First-principles data

Within GGA-PBEsol, the (11-20) face of rhombohedral AgCuAl2 in R3m, no. 160 (8.6-Å-thick slab) is found to have an average DOS within approximately ±0.2 eV of the Fermi level of 0.376 states/eV per atom.
Within PBE+D3(BJ), orthorhombic ordered Cd0.25Zn0.75Se0.5S0.25Te0.25 in Cmm2, no. 35 is found to have an electron effective mass of 0.09 mₑ.
Within LDA, the point defect Ta_Lu in fluorite-type LuH2 in Fm-3m, no. 225 (site fraction 1/8) (remark: doubtful: it includes the strain energy of another functional's geometry) is found to have a ΔE_sub of 1.80 eV.
The (010) face of monoclinic BaSnS2 in P21/c, no. 14 (18.0-Å-thick slab) was studied in r²SCAN (remark: doubtful: it includes the strain energy of another functional's geometry), where its surface energy σ equals 0.24 J/m^2.